| compound | symmetry | system | experimental value | theory | remark | surface formation energy [J m⁻²] |
|---|---|---|---|---|---|---|
| Sc2O3 (scandium oxide) | No. 167 | (0001) slab, thickness t = 7.2 Å | - | r²SCAN | - | 1.38 |
| FeCoPt2 | Pmmm | (110) surface, 4.3 Å film | - | EAM (force field) | doubtful | 2.44 |
| Si3CGe2 | No. 119 | (100) slab, thickness t = 5.5 Å | - | PBE | - | 0.95 |
| In3PAsSb | No. 44 | (100) slab, thickness t = 10.9 Å | - | WC | doubtful: it includes the strain energy of another functional's geometry | 0.55 |
| GaInO3 | No. 148 | (0001) slab, thickness t = 18.8 Å | - | rSCAN | doubtful: it includes the strain energy of another functional's geometry | 1.35 |
| BAl2As2Sb | No. 44 | (100) slab, thickness t = 7.8 Å | - | PBEsol | - | 0.81 |
| RuNiGaAl | No. 99 | (110) slab, thickness t = 4.2 Å | - | PBEsol | - | 2.05 |
| GaAlAsBi | R3m | (11-20) surface, 4.3 Å film | - | PBE | - | 0.30 |
| hcp Y | P63/mmc | (10-11) surface, 5.4 Å film | - | PBE | doubtful: it includes the strain energy of another functional's geometry | 0.96 |
| TiSi (titanium monosilicide) | No. 65 | (010) slab, thickness t = 8.4 Å | - | LDA | doubtful: it includes the strain energy of another functional's geometry | 1.50 |
| ordered Zr0.5Ti0.5C | No. 166 | (11-20) slab, thickness t = 8.0 Å | - | PBE | - | 3.22 |
| L12 AuCu3 | Pm-3m | (111) surface, 10.9 Å film | - | EAM (force field) | - | 1.32 |
| L10 NiFe | P4/mmm | (110) surface, 8.8 Å film | - | PET-OMat-S (machine-learned potential) | - | 2.48 |
| C11b molybdenum disilicide | - | (001) slab, thickness t = 15.7 Å | - | WC | doubtful: it includes the strain energy of another functional's geometry | 2.52 |
| rutile vanadium dioxide | No. 136 | (100) slab, thickness t = 11.3 Å | - | CHGNet 0.3.0 (machine-learned potential) | - | 0.48 |
| ordered Mg0.5Cd0.5 | No. 51 | (110) slab, thickness t = 5.5 Å | - | LDA | doubtful: it includes the strain energy of another functional's geometry | 0.64 |
| Y2Ni2BiSb | No. 160 | (11-20) slab, thickness t = 9.1 Å | - | PET-OMat-S (machine-learned potential) | - | 1.12 |
| B1 barium telluride | - | (110) slab, thickness t = 19.7 Å | - | SevenNet-0 (machine-learned potential) | - | 0.38 |
| NbC (niobium carbide) | No. 194 | (0001) slab, thickness t = 4.4 Å | NbC (Fm-3m): mean surface energy = 2.35 J/m² | PBE | - | 1.89 |
| LaSi2NbO8 | No. 119 | (100) slab, thickness t = 10.4 Å | - | WC | doubtful: it includes the strain energy of another functional's geometry | 0.53 |
| Ni2PI | No. 8 | (010) slab, thickness t = 7.4 Å | - | SevenNet-0 (machine-learned potential) | - | 0.41 |
| β-manganese monoboride | - | (001) slab, thickness t = 6.2 Å | - | LDA | doubtful: it includes the strain energy of another functional's geometry | 4.10 |
| face-centered cubic zinc | - | (001) slab, thickness t = 5.8 Å | Zn (phase not stated): mean surface energy = 0.83 J/m² (high temperature, printed temperature unit doubtful) | PBEsol | - | 1.07 |
| ZrNbCN | R3m | (11-20) surface, 4.8 Å film | - | MACE-MPA-0 (machine-learned potential) | - | 2.70 |
| rutile magnesium fluoride | No. 136 | (001) slab, thickness t = 10.8 Å | - | PBEsol | doubtful: it includes the strain energy of another functional's geometry | 1.04 |
| Hf2CSi | No. 44 | (100) slab, thickness t = 4.6 Å | - | SevenNet-0 (machine-learned potential) | - | 2.02 |
| Ga2AlAs2Sb | No. 31 | (100) slab, thickness t = 8.2 Å | - | PBEsol | - | 0.64 |
| MnTe (manganese telluride) | No. 194 | (11-20) slab, thickness t = 8.3 Å | - | PET-OMat-S (machine-learned potential) | not the ground state | 0.41 |
| BaTaS3 | No. 194 | (10-10) slab, thickness t = 17.6 Å | - | PBE | doubtful: it includes the strain energy of another functional's geometry | 0.21 |
| Co2Ni2Cu | R-3m | (10-11) surface, 8.5 Å film | - | EAM (force field) | - | 2.06 |
| W2MoSi6 | No. 71 | (001) slab, thickness t = 9.7 Å | - | r²SCAN | doubtful: it includes the strain energy of another functional's geometry | 2.89 |
| NaCl-type lithium hydride | - | (110) slab, thickness t = 5.7 Å | - | r²SCAN | - | 0.76 |